compound	symmetry	case	functional	remark	result
trigonal MgZrSb$_{2}$	P$\bar{3}$m1	Ag at the Mg position, on 1 of 9 sublattice sites	vdW-DF-cx	doubtful: it includes the strain energy of another functional's geometry	energy of substitution 1.0 eV
NbWS$_{2}$Te$_{2}$	-	2D form	DFT-r2SCAN	-	cell parameter a 3.422 Å; unit cell dimension b 5.926 Å; thickness between the outermost atoms 3.937 Å
monoclinic lanthanum(III) selenide (La$_{2}$Se$_{3}$)	P2$_{1}$/m	neutral interstitial La, supercell of 30 atoms, under selenium-rich conditions	DFT (LDA)	doubtful: it includes the strain energy of another functional's geometry	formation energy 3.5 eV
monoclinic Sc$_{5}$S$_{2}$	C2/c	(110)-oriented surface, 11.0 Å thick	DFT-r2SCAN	-	density of states within about 0.2 eV of the Fermi energy 1.015 states/eV per atom